Calculated properties

* CsBiSb (#12): r2SCAN+rVV10 field gradient Vzz at Sb -48.96 10²¹ V/m², asymmetry η of the gradient at Sb 0.16, frequency of ¹²¹Sb's highest NQR line 191.8 MHz
* NiSbS (P213): r2SCAN+rVV10 field gradient Vzz at Sb 31.55 10²¹ V/m², asymmetry η of the gradient at Sb 0.00, frequency of ¹²¹Sb's highest NQR line 124.3 MHz
* YSbSe (#129): r2SCAN+rVV10 field gradient Vzz at Sb -39.10 10²¹ V/m², asymmetry η of the gradient at Sb 0.00, frequency of ¹²¹Sb's highest NQR line 154.0 MHz
* Ba2ZnSb2 (Ibam): r2SCAN+rVV10 field gradient Vzz at Sb -14.88 10²¹ V/m², asymmetry η of the gradient at Sb 0.13, frequency of ¹²¹Sb's highest NQR line 58.39 MHz
* ThSbSe (#129): r2SCAN+rVV10 field gradient Vzz at Sb -26.93 10²¹ V/m², asymmetry η of the gradient at Sb 0.00, frequency of ¹²¹Sb's highest NQR line 106.1 MHz